First-principles data

tetragonal SrVCoP$_{2}$ [I-4m2]
functional: PBEsol
B$_{0}$: 85 GPa

tetragonal Ru$_{3}$CoNiAl$_{5}$ [P4mm]
functional: PBEsol
B$_{0}$: 201 GPa

trigonal Pb$_{5}$CdS$_{6}$ [P-3m1]
functional: PBEsol
B$_{0}$: 64 GPa

orthorhombic Cd$_{2}$YAg [Imm2]
functional: r²SCAN
B$_{0}$: 74 GPa